vdW-DF2 predicts that Si2Cl6 on clean Rh(111) (coverage 1.01 per nm², intact) (remark: the same calculation in r2SCAN+rVV10 missed its lab check; at best metastable, as a reacted form is lower in r2SCAN+rVV10) has an adsorption energy (negative if bound) of -0.56 eV.
DFT (r2SCAN) gives an In atom (bonded to 5 O; to 6 O without the defect; 2.62 Å from the defect) at an O vacancy holding two H (charge 0; as two H on metals; the missing O was bonded to 4 In and 1 Zn; nearest metals Zn at 1.7 Å, In at 2.4 Å, In at 2.6 Å, In at 2.7 Å and In at 2.7 Å) in amorphous oxide of In and Zn in the atomic ratio 5:1 (remark: such values missed their lab check, which had only other elements; a learned potential made the glass) a quadrupole coupling C_Q of ¹¹⁵In of -165 MHz and a field-gradient asymmetry η of 0.29.
HSE06 ΔSCF on r2SCAN geometries predicts that an O atom (of a hydroxyl; neighbours Zn at 2.03 Å (which has 4 O), Zn at 2.07 Å (4 O), In at 2.33 Å (6 O); H at 0.965 Å; 0.97 Å from the defect) at interstitial H (charge +1; as a hydroxyl; nearest metals Zn at 2.6 Å, Zn at 2.6 Å, Zn at 2.7 Å, In at 2.9 Å and Ga at 3.1 Å) in amorphous InGaZnO4 (cooled at 270 K/ps) (remark: a learned potential made the glass; without the cell's charged background, about 0.2 eV higher per unit of positive charge) has a core-level O 1s binding-energy shift (relative to its element's mean in the defect-free film) of 1.60 eV.
DFT (r2SCAN) predicts that Tc_{Al} in AlN (charge 0, atom: N with 3 Al at 1.87 to 1.88 Å and 1 Tc at 1.99 Å, 2.0 Å from the defect) has a Bader charge of N (ground state) of -2.08 e and a change in the Bader charge of N (from the perfect crystal) of 0.32 e.
rev-vdW-DF2 gives an acac adlayer on Al/Co-terminated CoAl(110) (0.91 nm² cell, acac: acetylacetonate) (remark: a forced packing, past saturation) a work function (4.4 per nm²) of 3.38 eV and a mean Bader charge per adsorbate (4.4 per nm²) of -1.14 e.
PBEsol ΔSCF on HSE06 geometries predicts that the mean line of the regular Ge atoms inside the Ge in a stack of nitrided GeO2 film on the Ge(001) substrate (remark: one small model of the interface) has a difference of the Ge 2p binding energy from that of gaseous GeH4 (the solid's counted from the valence band maximum of Ge, and the gas's from the vacuum level) of -7.23 eV.
HISS predicts that one N atom replacing one O atom in amorphous In-Ga oxide (In:Ga atomic ratio 3:1) (at an O site originally bonded to Ga at 1.95 Å, In at 2.14 Å, In at 2.26 Å, In at 2.45 Å, Fermi level at the conduction band minimum, against ½N2 and ½O2) (remark: a learned potential made the glass; not checked against measurements, and a related check on crystals missed; one site in one model) has a formation energy (charge +1) of 6.23 eV and a formation energy (charge -1) of 4.04 eV.
DFT (r2SCAN) predicts that an O atom (neighbours Ga at 1.82 Å (which has 4 O), Zn at 1.94 Å (4 O), Zn at 2.02 Å (4 O); 2.57 Å from the defect) at interstitial H (charge -1; as H on metal; nearest metals Zn at 1.6 Å, Zn at 1.8 Å, In at 2.9 Å, Zn at 3.0 Å and In at 3.3 Å) in amorphous In-Ga-Zn-O (In:Ga:Zn = 1:1:4) (remark: not checked against measurements; a learned potential made the glass; usually not the lowest form at this charge; without the cell's charged background, about 0.2 eV higher per unit of positive charge; with the core hole its sign may differ) has an initial-state O 1s binding-energy shift (relative to its element's mean in the defect-free film) of -0.57 eV and an initial-state O 1s binding-energy shift (relative to the same atom without the defect) of -0.85 eV.